{"compound": "SnO", "space_group": "Cmc2₁", "lab value": "SnO (P4/nmm): formation enthalpy = -285.8 kJ/mol, or -1.481 eV/atom (298 K)", "method": "MACE-MPA-0 (machine-learned potential)", "remark": "doubtful: it includes the strain energy of another functional's geometry", "formation energy [eV/atom]": -1.3}
{"compound": "RuCo₂PdSi₈", "space_group": "Pmmm", "method": "PBEsol", "density of states within about 0.4 eV of the Fermi level [states/eV per atom]": 0.319}
{"compound": "K₂TeO₃", "space_group": "P3̄", "system": "biaxial ε∥ = -3%, (0001) plane", "method": "PBEsol", "calculated band gap [eV]": 3.4}
{"compound": "MnZnO₂", "space_group": "P3m1", "system": "spin polarization neglected", "method": "PBEsol", "lattice constant a [Å]": 3.119, "lattice constant c [Å]": 5.234, "density [g/cm³]": 5.737, "mean distance to the nearest neighbour [Å]": 1.901}
{"compound": "MnP-type PtSi", "method": "AM05", "density of states within about 0.2 eV of the Fermi level [states/eV per atom]": 0.243}
{"compound": "Co₂PF", "space_group": "R3̄m", "system": "under 4 GPa pressure", "method": "PBEsol", "change in volume [%]": -2.158}
{"compound": "Na₂ZnCrF₇", "space_group": "Imma", "method": "PBE+U", "formation energy [eV/atom]": -3.0}
{"compound": "HgZnSeTe", "space_group": "R3m", "system": "-1% biaxial strain in the (10-10) plane", "method": "Stillinger-Weber (force field)", "energy relative to the unstrained cell [meV/atom]": 1.415, "mean in-plane stress, positive in tension [GPa]": -0.829}